r2SCAN run on W_Ga+F near the a-SiO2/a-InGaZnO4 interface (model 2), 6.8 Å deep in a-InGaZnO4, measured from interface 1 (remark: one site in one model; includes a wider rearrangement of the stack; not checked against measurements) finished: binding energy (positive if bound) relative to interstitial F 7.0 Å into the amorphous InGaZnO4, Fermi level at the VBM of amorphous InGaZnO4 = 0.12 eV, binding energy relative to interstitial F 7.0 Å into amorphous InGaZnO4, bound positive, midgap Fermi level of amorphous InGaZnO4 = 0.66 eV, E_b (positive if bound) vs. interstitial F 7.0 Å into amorphous InGaZnO4, E_F at the conduction band minimum of amorphous InGaZnO4 = 0.66 eV